- α-cristobalite SiO2(101) with 4.9 single silanols per nm², band of the O-H stretch of hydrogen-bonded OH bonded to Si (the higher in wavenumber of 2 such; one mode per cell) at the reacting site after the step Ge-O-H* + HfCl4 → Ge-O-HfCl3* + HCl (earlier: GeCl4 binds at O-H and loses Cl as HCl, then H2O replaces the grafted group's Cl with OH, releasing HCl (three times)), 1.6 nm² cell: rev-vdW-DF2 (remark: such values missed their lab check in r2SCAN+rVV10; the product may have lower forms) ω_harm 3361 cm-1
- AlEt3 adsorbed on Si(100)-(2×1), with one F on each dimer atom, coverage 0.85 per nm², intact: ωB97M-V//r2SCAN+rVV10 (remark: not checked against measurements; counts from the monomer, though the vapour can be largely dimers; at best metastable, as a reacted form is lower in r2SCAN+rVV10) adsorption energy, negative when adsorption is favourable -0.78 eV
- wurtzite ZnO(0001) film sandwiched between Ti-terminated TiN(111) electrodes under short-circuit conditions, 8 cation planes thick, rock-salt TiN strained to fit the film, single domain: r2SCAN+rVV10 (remark: not checked against measurements) bulk ⟨Δz⟩ (mean out-of-plane polar cation–anion offset) 0.63 Å
- amorphous In-Zn-O with In:Zn = 1:5, O atom (bonded to 3 Zn; to 1 In and 3 Zn without the defect; 1.64 Å from the defect) at interstitial H (charge -1; as a hydroxyl; nearest metals Zn at 2.3 Å, Zn at 2.3 Å, Zn at 2.5 Å, Zn at 2.5 Å and In at 2.6 Å): r²SCAN (remark: such values missed their lab check; a learned potential made the glass; it may ionize in a larger cell; metals trap two of the electrons, and in HSE06 such forms are almost never as stable as charge +1; the sign means little, as η is near 1) ¹⁷O C_Q 3.23 MHz, EFG asymmetry parameter η 1
- bare Pt(111), N atom (in N2; bonded to N, and to Pt of the surface) of reacted N2O (split into N2 (on Pt) and O (on Pt)), coverage 0.94 per nm²: r2SCAN ΔSCF on r2SCAN+rVV10 geometries (remark: not checked against measurements; other products may be lower) N 1s XPS BE shift (ref. N bonded to N in N2O gas, adsorbate-free surface WF added) -1.95 eV, nitrogen 1s binding energy shift excluding final-state relaxation (measured from N bonded to one neighbouring N in N2O vapour, aligned to the vacuum level by adding the adsorbate-free work function) 2.19 eV, final-state part of ΔBE(N 1s) vs. N bonded to N in N2O(g) (work function Φ of the adsorbate-free surface added) -4.14 eV
- baddeleyite-type HfO2, Sn–Zr complex (Sn_Hf–Zr_Hf), charge -1, spin 1/2, about C1 symmetry, nucleus: Zr with 7 O at 2.02 to 2.27 Å, part of the defect, 3.87 Å from the atom with the most spin: DD-PBE0 on HSE06 geometries (remark: this charge is never the stable one; the isotropic part lacks core polarization) ⁹¹Zr dipolar hyperfine term T (A∥ = a_iso + 2T) -0.95 MHz
- the reaction MoCp(CO)* → Mo(Cp)* + CO* on Mo(111): harmonic transition-state theory on RPBE//rev-vdW-DF2 (remark: an adsorbate's ring lies on the surface, and has nearly left its metal) log10 k_fwd (s⁻¹) at 200 °C 13.0, log10 k_fwd (s⁻¹) at 300 °C 13.1, log10 k_fwd (s⁻¹) at 400 °C 13.1
- AlN(0001) with 3/4 ML of F (1 ML = one per top-layer Al atom), surface Al atom (bonded to 3 N, and to C of the adsorbate; 1.7 Å below the adsorbate-free surface's top heavy atom) beside intact adsorbed AlMe2Cl, coverage 1.00 per nm²: PBEsol ΔSCF on r2SCAN+rVV10 geometries (remark: its lab check passed, but had no case like this; the slab has an unscreened polarization field; the slab's own field lowers the top's lines by roughly 0.55 eV against the substrate's; its calibration, in a metal, may not carry over; at best metastable, as a reacted form is lower; a bond of the surface opens) Al 2p3/2 core-level binding energy (CLBE, from the surface's pre-adsorption vacuum level, aligned to one measured peak) 79.90 eV